DFT results

NbWRu6Si4 (space group I4/mmm) / optPBE-vdW / electronic density of states near the Fermi level (within about 0.4 eV) 0.533 states/eV per atom
TaNbCo6Al4 (space group I4/mmm), -2.25% biaxial strain in the (001) plane / r2SCAN+rVV10 / electronic density of states near the Fermi level (within about 0.4 eV) 0.440 states/eV per atom / E_strained − E_unstrained 15.60 meV/atom / mean in-plane normal stress in the tension-positive convention -9.256 GPa